* gaseous Ge2H4⁺, doublet, cation of: digermene: ωB97X-D3(BJ) Hirshfeld charge q(GeH₂) per group 0.50 e, spin population of each GeH₂ moiety from Hirshfeld analysis 0.50
* gaseous Ge2H4⁻, doublet, anion of: digermene: ωB97X-D3(BJ) Hirshfeld charge q(GeH₂) per group -0.50 e, spin population of each GeH₂ moiety from Hirshfeld analysis 0.50